| Compound | Symmetry | System | Method | Remark | Result |
|---|---|---|---|---|---|
| GaInZnO4 | R3m | point defect H_{i}, optimal growth conditions for forming the defect | r2SCAN with HSE06 band edges | - | formation energy (EF = Eg/2) -0.03 eV |
| HfO2 | Pca21 | Si on Hf's site | HSE06 | shallow levels aren't counted | highest stable charge state q_max 1 e; lowest stable net charge -2 e |
| (001) Al6RhLa surface | P4/mmm | a half layer of La termination above Al | r²SCAN | - | displacement of surface lanthanum atoms away from the middle of the slab -0.39 angstrom |
| alpha-Al2O3 | - | H_{i}–Hf_{Al} | HSE06 | shallow levels aren't counted | highest stable charge state q_max 2 e; lowest stable net charge -2 e |